DFT results

1. V12Ge3P in Pmmm, #47: r²SCAN computed band-gap energy 0.00 eV
2. Na3GdI3Br3 in R3, #146: r2SCAN+U ΔSCF, scaled to measurement estimated lowest 4f→5d absorption energy of Ce³⁺ 3.31 eV
3. Mg36TcIr17 in P4/mmm, #123: PBEsol net magnetic moment μ 0.00 Bohr magnetons per atom
4. SiAs2Se4 in Cm, #8: rev-vdW-DF2 heat of formation -0.09 eV per atom
5. AlSiP3 in Pnma, #62: r²SCAN calculated density 2.77 g/cm^3, energy above the convex hull of competing phases 13 meV/atom, cohesive energy per atom 4.07 eV per atom
6. Sr16ZnCo7Nb8O48 in Fm-3m, #225: r2SCAN+U mean atomic volume 11.9 Å³/atom
7. Ta5Be2As in I4/mcm, (001) surface: RPBE oxygen adsorption energy calculated with the RPBE functional -3.073 eV
8. YMn2Ge2(112) slab in I4/mmm, #139: r²SCAN E_vac − EF 4.18 eV
9. Ca3Ga2P4 in C2/c: r²SCAN high-frequency dielectric constant ε∞ (r2SCAN) 8.67
10. Ba6PtAu in P-31c, #163: r²SCAN heat of formation -0.50 eV per atom
11. Sr3MgAu3 in C2/m: r²SCAN calculated density 7.32 g/cm^3, energy above the convex hull of competing phases 22 meV/atom, cohesive energy per atom 3.19 eV per atom, DOS at EF 0.47 per eV per atom
12. Lu3HgSn6 in Cmmm, #65: r2SCAN+rVV10 calculated density 9.85 g/cm^3, energy above the convex hull of competing phases 15 meV/atom, cohesive energy per atom 4.02 eV per atom, DOS at EF 0.39 per eV per atom